Q: What does DFT-r2SCAN give for CuIr<sub>3</sub> intermetallic [No. 221] (remark: doubtful: it includes the strain energy of another functional's geometry)?
A: The ΔH<sub>mix</sub> from the Fm-3m end members Ir and Cu is 220.6 meV atom⁻¹.